## La2RhAu3Zn4 (space group P-4m2, tetragonal)
DFT-r2SCAN results
ρλ figure of merit along the worst transport axis: 21.2 ×10⁻¹⁶ Ω m²

## ordered La3GeTe1.5Se0.5 (space group C2/m, monoclinic)
r²SCAN+rVV10 results
heat of formation: -1.72 eV per atom

## LaPd9Zn3 (space group C2/m, monoclinic)
DFT-r2SCAN results
450 nm reflectance: 53 %
550 nm reflectance: 53 %
633 nm reflectance: 55 %
650 nm reflectance: 56 %

## FeNiIr6 (space group P4/mmm)
DFT-r2SCAN results
electric field gradient (EFG) Vzz at iron nuclei: 0.87 ×10²¹ V/m²
Fe quadrupolar asymmetry parameter ηQ: 0.83
electric field gradient (EFG) Vzz at nickel nuclei: 0.84 ×10²¹ V/m²
Ni quadrupolar asymmetry parameter ηQ: 0.65
absolute value of eQV_zz/h at the nickel nucleus: 3.27 MHz
highest zero-field quadrupole resonance frequency of the Ni nuclei: 1.75 MHz

## CaPd5P2 (space group Immm, orthorhombic)
DFT-r2SCAN results
ε2^inter(3 eV): 8.8
ε2^inter(5 eV): 6.2

## CsTlZnBr4 (space group P21/m, monoclinic)
r²SCAN+rVV10 results
shortest Zn–Br bond length: 2.38 Å
shortest Tl–Br bond length: 3.27 Å
shortest Cs–Br bond length: 3.53 Å

## Bi2MgTe4 (space group R-3m, rhombohedral)
r²SCAN shifted to the HSE06 gap with spin–orbit coupling results
calculated onset energy in excess of the band gap Eg: 0.10 eV
threshold energy for direct absorption of 10 per micrometer: 1.14 eV
coefficient of direct absorption for 589 nm light: 45 per μm
maximum theoretical PV efficiency for a 0.5-micrometer-thick absorber (direct absorption only): 7.5 %

## HfTa2Al2 (space group P4/mbm, tetragonal)
DFT-r2SCAN results
avg. Im ε_inter for λ from 800 to 2500 nm: 21